Calculated properties

MoS2 (molybdenum(IV) sulfide) (space group P-6m2), +3% biaxial strain in the (0001) plane by HSE06+D3 -> calculated smallest valence-to-conduction band gap at the same k-point 1.849 eV, E_strain 27.77 meV/atom, average of the two in-plane principal stresses (tension taken as positive) 7.980 GPa
Sn3F8 (space group P21/c) by r2SCAN -> calculated smallest valence-to-conduction band gap at the same k-point 3.942 eV
HfIn2F8 (space group C2/m) by GW (G0W0 from r2SCAN) -> calculated smallest valence-to-conduction band gap at the same k-point 6.363 eV
Au2CdSiSe3Te (space group Cm) by HSE06 -> calculated smallest valence-to-conduction band gap at the same k-point 0.797 eV, directionally averaged hole effective mass (harmonic mean) 0.528 m0
Sr2Cu2MgO2Se2 (space group I4/mmm), at 4 GPa by HSE06 -> calculated smallest valence-to-conduction band gap at the same k-point 2.684 eV, directionally averaged hole effective mass (harmonic mean) 0.588 m0
C4H5N3O2 (space group P1), at 4 GPa by HSE06+D3 -> calculated smallest valence-to-conduction band gap at the same k-point 2.973 eV, directionally averaged hole effective mass (harmonic mean) 1.277 m0
Bi3SbTe6 (space group R-3m), at 6 GPa by rev-vdW-DF2 (remark: doubtful: the gap is so narrow that the bands may be crossed or inverted) -> calculated smallest valence-to-conduction band gap at the same k-point 0.108 eV
inverse perovskite Sr3GeO (space group Pnma), at 6 GPa by HSE06 -> calculated smallest valence-to-conduction band gap at the same k-point 0.649 eV, median optical transition energy 2.886 eV